When L12 TiNi3 is calculated with r2SCAN, the lowest optical phonon at the zone centre (negative if imaginary) is 204.5 cm⁻¹, the electron-phonon coupling constant λ is 0.083 and the electrons' mean free path at 300 K is 37.93 nm. When LuPtP [P-6m2] (on the lattice of YPtP) is calculated with PBEsol, the lowest optical phonon at the zone centre (negative if imaginary) is 49.16 cm⁻¹. We ran r2SCAN on Sc2RhPd [P4/mmm] and found that its lowest optical phonon at the zone centre (negative if imaginary) is 100.1 cm⁻¹. When AgZn2GaSe4 [I-42m] (+2.4% uniaxial strain along [110], other dimensions held) is calculated with Hartree-Fock, the lowest optical phonon at the zone centre (negative if imaginary) is 55.95 cm⁻¹. We ran PBEsol on InNiCu2Sn8 [I4/mmm] and found that its lowest optical phonon at the zone centre (negative if imaginary) is 46.96 cm⁻¹. We ran PBEsol on CGeSi8 [R3m] and found that its lowest optical phonon at the zone centre (negative if imaginary) is 67.12 cm⁻¹. We ran r2SCAN on Mg2CdN2 [I4/mmm] and found that its lowest optical phonon at the zone centre (negative if imaginary) is 117.3 cm⁻¹. We ran PET-OMat-S (machine-learned potential) on MoNiGe2 [P4mm] and found that its lowest optical phonon at the zone centre (negative if imaginary) is 35.34 cm⁻¹.